First-principles data

harmonic transition-state theory on rev-vdW-DF2 predicts that RhAl(110), Al/Rh-terminated: CN* → C* + N* (remark: this method missed its lab check on barriers) has a log10 kf(200 °C) in s⁻¹ of -15.6, a log10 kf(300 °C) in s⁻¹ of -10.7, a log10 kf(400 °C) in s⁻¹ of -7.3 and a lg(k_rev/s⁻¹) at 300 °C, site-normalised, unit coverages of 2.9.
harmonic transition-state theory on rev-vdW-DF2 gives the reaction Rh(acac)(CO)2* → Rh(CH3C(O)CHC(CH2)O)(CO)2* + H* on Si-terminated MnP-type RhSi(011) (axes b < a < c) (acac: acetylacetonate) (remark: this method missed its lab check on barriers) a log10 kf(200 °C) in s⁻¹ of 10.0, a log10 kf(300 °C) in s⁻¹ of 10.5, a log10 kf(400 °C) in s⁻¹ of 10.8, a lg(k_rev/s⁻¹) at 300 °C, site-normalised, unit coverages of 9.7 and a log10 of the reactive sticking probability at 300 °C of 0.0.